Calculated properties

## cubic Cs$_{3}$BiTe$_{3}$ (P2$_{1}$3)
r²SCAN+rVV10 results
density ρ: 4.78 g/cm3
signed distance to the hull of all other phases (positive above): -22 meV atom⁻¹
atomization energy per atom: 2.76 eV atom⁻¹

## SrNiH3 (P63/mmc)
r2SCAN results
density ρ: 4.86 g/cm3
signed distance to the hull of all other phases (positive above): 39 meV atom⁻¹
atomization energy per atom: 3.14 eV atom⁻¹
DOS at the Fermi level: 0.20 per eV per atom